DD-PBE0 on HSE06 geometries run on MgO, B substituting for Mg neighboring Sc substituting for Mg (BMg–ScMg), charge +1, spin 1/2, about Cs symmetry, nucleus: Sc with 6 O at 2.04 to 2.19 Å, part of the defect, 3.45 Å from the atom with the most spin finished: net unpaired spin inside the atomic Voronoi polyhedron = -0.001 electrons
DD-PBE0 on HSE06 geometries run on β-Si3N4 (P63/m), interstitial Ir, charge 0, spin 1/2, about C1 symmetry, nucleus: Si with 4 N at 1.72 to 1.74 Å, 3.54 Å from the atom with the most spin finished: net unpaired spin inside the atomic Voronoi polyhedron = 0.008 electrons
r2SCAN on HSE06 geometries run on wurtzite AlN (P63mc), Hf on Al's site next to Y on Al's site, charge 0, spin 1/2, about C1 symmetry, nucleus: Y with 5 N at 2.16 to 2.99 Å, part of the defect, 3.1 Å from the atom with the most spin finished: net unpaired spin inside the atomic Voronoi polyhedron = 0.211 electrons
DD-PBE0 on HSE06 geometries run on diamond cubic Si (Fd-3m), N on Si's site next to S on Si's site, charge 0, spin 1/2, about C3v symmetry, nucleus: Si with 4 Si at 2.35 to 2.36 Å, 3.84 Å from the atom with the most spin, mean of 3 alike (remark: the cell is far too small for this state; sensitive to the k-mesh) finished: net unpaired spin inside the atomic Voronoi polyhedron = 0.007 electrons
PBEsol on HSE06 geometries run on tetragonal TiSrO3 (I4/mcm, #140), Au substituting for Ti (AuTi), charge -2, spin 1/2, about C1 symmetry, nucleus: Ti with 6 O at 1.82 to 2.07 Å, 3.9 Å from the atom with the most spin (remark: this charge is never the stable one; some of the distortion may be the host's own) finished: net unpaired spin inside the atomic Voronoi polyhedron = 0.036 electrons
r2SCAN on HSE06 geometries run on rutile SnO2 (P4_2/mnm, #136), Cd substituting for Sn (CdSn), charge 0, spin 1, about D2h symmetry, nucleus: Sn with 6 O at 2.06 Å, 7.07 Å from the atom with the most spin, mean of 2 alike finished: net unpaired spin inside the atomic Voronoi polyhedron = 0.001 electrons
HSE06 run on monoclinic ZrO2, Ge substituting for Zr neighboring a F interstitial defect (Ge_Zr–F_i), charge 0, spin 1/2, about C1 symmetry, nucleus: F with 3 Zr at 2.15 to 2.64 Å and 3 O at 2.40 to 2.46 Å, part of the defect, 2.4 Å from the atom with the most spin (remark: a lower, rearranged state exists) finished: net unpaired spin inside the atomic Voronoi polyhedron = 0.000 electrons, net p-electron spin within the atom's projector augmented-wave sphere = 0.001 electrons
r2SCAN on HSE06 geometries run on alpha-Al2O3, C substituting for Al neighboring Ga substituting for Al (CAl–GaAl), charge +3, spin 1, about C1 symmetry, nucleus: Al with 6 O at 1.83 to 2.00 Å, 3.26 Å from the atom with the most spin finished: net unpaired spin inside the atomic Voronoi polyhedron = -0.008 electrons
PBEsol on HSE06 geometries run on monoclinic HfO2 (P2_1/c, #14), Br substituting for O (BrO), charge +2, spin 1/2, on the O site with 3 Hf at a mean 2.08 Å, about C1 symmetry, nucleus: Hf with 7 O at 2.04 to 2.30 Å, 2.12 Å from the atom with the most spin (remark: this charge is never the stable one) finished: net unpaired spin inside the atomic Voronoi polyhedron = -0.005 electrons
DD-PBE0 on HSE06 geometries run on 4H-SiC (P63mc), Cl on C's site next to P on Si's site, 4H polytype, charge -1, spin 1/2, on the hexagonal site of C and the quasi-cubic site of Si, about C1 symmetry, nucleus: Si with 3 C at 1.83 to 1.84 Å and 1 Cl at 2.41 Å, with the most spin finished: net unpaired spin inside the atomic Voronoi polyhedron = 0.286 electrons
r2SCAN on HSE06 geometries run on zinc-blende SiGe (F-43m), Nb on Si's site, an ordered alloy, charge 0, spin 1/2, about D2d symmetry, nucleus: Si with 4 Ge at 2.40 Å, 3.95 Å from the atom with the most spin, mean of 4 alike finished: net unpaired spin inside the atomic Voronoi polyhedron = -0.002 electrons
HSE06 run on ordered Hf0.5Zr0.5O2 (Pc, #7), Co substituting for Hf (CoHf), polar orthorhombic phase, Hf and Zr in alternate (001) planes, charge -2, spin 3/2, about C1 symmetry, nucleus: Co with 6 O at 2.08 to 2.28 Å, part of the defect and with the most spin finished: net unpaired spin inside the atomic Voronoi polyhedron = 2.771 electrons, atomic s spin population ρ_s (PAW sphere) = 0.009 electrons, net p-electron spin within the atom's projector augmented-wave sphere = 0.012 electrons, d-orbital spin population in the atom's PAW sphere = 2.736 electrons
PBEsol on HSE06 geometries run on α-quartz SiO2 (P3_221, #154), Hf substituting for Si neighboring N substituting for O (HfSi–NO), charge +2, spin 1/2, about C1 symmetry, nucleus: Si with 3 O at 1.58 to 1.70 Å and 1 N at 1.80 Å, 1.8 Å from the atom with the most spin finished: net unpaired spin inside the atomic Voronoi polyhedron = 0.012 electrons
r2SCAN on HSE06 geometries run on GaP, Cd substituting for Ga neighboring a vacant P site (CdGa–VP), charge +1, spin 1/2, about Cs symmetry, nucleus: Cd with 3 P at 2.49 Å, part of the defect, 3.96 Å from the atom with the most spin (remark: this charge is never the stable one) finished: net unpaired spin inside the atomic Voronoi polyhedron = 0.120 electrons
r2SCAN on HSE06 geometries run on A-La2O3, N substituting for O neighboring Zr substituting for La (NO–ZrLa), charge +3, spin 1/2, on the O site with 4 La at a mean 2.39 Å, about C1 symmetry, nucleus: La with 7 O at 2.32 to 2.75 Å and 1 N at 3.26 Å, 3.26 Å from the atom with the most spin finished: net unpaired spin inside the atomic Voronoi polyhedron = 0.006 electrons
r2SCAN on HSE06 geometries run on diamond (C), Ge on a lattice site neighboring O on a lattice site (GeC–OC), charge +1, spin 1/2, about Cs symmetry, nucleus: C with 4 C at 1.53 to 1.55 Å, 2.32 Å from the atom with the most spin, mean of 2 alike finished: net unpaired spin inside the atomic Voronoi polyhedron = 0.042 electrons